1. 4H-SiC(000-1), with one H on each top C atom, after adsorbing 4.1 HCl per nm², 0.98 nm² cell: r2SCAN+rVV10 (remark: a rebuilt layer, which a real surface needn't reach; from a provisional projection; on the hexagonally stacked one of this polytype's two terraces) mean ICOHP for Cl-Si pairs where the added Cl binds to 1 Si -7.25 eV, ICOBI-derived mean bond order of Cl–Si bonds formed by added Cl having 1 Si in the first coordination shell 0.86
2. substitutional point defect Hf_B in an unsupported h-BN monolayer: dielectric-dependent range-separated hybrid r2SCAN (remark: depends on the cell's size; the electrons may not be bound; such values missed their lab check) acceptor level (0/-) above E_v 7.12 eV, defect level ε(0/-1) with respect to the vacuum level -0.72 eV
3. diffusion of subsurface F toward the Si-terminated ZrSi2(021) surface, a, b, c with c < a < b, 4.9 atoms of F per nm² adsorbed (3 per cell), weakest-bound atom's move from its most favourable site 2.58–5.16 Å below the surface to its most favourable site at most 2.58 Å below, the others remaining on the surface: RPBE + harmonic transition-state theory on rescaled rev-vdW-DF2 geometries and vibrations (remark: not checked against measurements; the saddle leads to a state with another adatom moved) log10 of the rate coefficient in 1/s at 200 °C 9.1, log10 of the rate coefficient in 1/s at 300 °C 9.8, log10 of the rate coefficient in 1/s at 400 °C 10.2
4. a-InGaZnO (In:Ga:Zn = 5:1:6), In atom (bonded to 4 O; to 5 O without the defect; 2.31 Å from the defect) at an O vacancy (charge +2; the missing O was bonded to 2 In and 2 Zn; nearest metals Zn at 2.1 Å, In at 2.2 Å, In at 2.3 Å, Zn at 2.4 Å and Zn at 3.2 Å): r2SCAN (remark: such values missed their lab check, which had only other elements; a learned potential made the glass) QCC C_Q for In-115 -216 MHz, quadrupolar asymmetry 0.62